DFT results

[LDA] ZrCu₂Pb [P6₃/mmc, hexagonal]: calculated band gap = 0.0 eV
[LDA] ZrCrSb [Pnma, orthorhombic]: calculated band gap = 0.0 eV
[TPSS] SnC (tin carbide) [P6₃mc, hexagonal]: calculated band gap = 0.7 eV
[HSE] BaSiO₃ (barium metasilicate) [R3̄m, rhombohedral], +0.75% biaxial strain in the (0001) plane: calculated band gap = 5.2 eV
[HSE12s] InAlTeSe₂ [Cm, monoclinic]: calculated band gap = 1.0 eV
[evGW0@r²SCAN] C₈H₂Cl₄O₄ [C2/m, monoclinic]: calculated band gap = 6.4 eV
[HSE] RbVCl₆ [C2/m, monoclinic]: calculated band gap = 2.1 eV
[r²SCAN] Ag₂PdSn [P2₁/m, monoclinic]: calculated band gap = 0.0 eV
[WC] Mg₆S₅Te [R3, rhombohedral]: calculated band gap = 2.6 eV
[DD-PBE0] CdBH₅ [C2/c, monoclinic], -1.5% biaxial strain in the (001) plane, other dimensions held: calculated band gap = 4.3 eV
[LDA] Hf₃Ta₂WN₆ [P3m1, trigonal]: calculated band gap = 0.0 eV
[HLE17] Y₄HfRh₅ [P4/mmm, tetragonal], +1.5% uniaxial strain along [001]: calculated band gap = 0.0 eV
[r²SCAN+SOC] HfMo₂N₂ [Immm, orthorhombic]: calculated band gap = 0.0 eV
[PBE0-1/3] Cr2Br7Cl [Cm], on the lattice of Mo2Br7Cl: calculated band gap = 2.6 eV
[EV93] Na3Mn2BiO6 [C2]: calculated band gap = 1.2 eV
[GW (G₀W₀@PBEsol)] MoSi2-type Cr₂Al: calculated band gap = 0.0 eV
[HSE] Ti₅Pb₃ [P6₃/mcm, hexagonal]: calculated band gap = 0.0 eV
[HSE] PdCu₂Zn₂ [R3̄m, rhombohedral], on the lattice of PdAu2Zn2: calculated band gap = 0.0 eV
[TPSS] TiNi₄Al₅ [P4/mmm, tetragonal], +2% biaxial strain in the (001) plane: calculated band gap = 0.0 eV
[HSEsol] TaNb2MoC4 [Cm], +1.8% shear strain between [100] and [010]: calculated band gap = 0.0 eV
[DD-r²SCANH] BaAl₄O₇ [C2/c, monoclinic], +3.6% uniaxial strain along [001]: calculated band gap = 7.5 eV
[LDA] Ba₂CoPO₆ [Fm3̄m, cubic], spins ferromagnetic: calculated band gap = 0.0 eV
[HSE] Pt₂AgAuGa₄ [Pm, monoclinic], +2% biaxial strain in the (010) plane, other dimensions held: calculated band gap = 0.0 eV
[BEEF-vdW] Cu2HgGeSe3Te [Ama2]: calculated band gap = 0.0 eV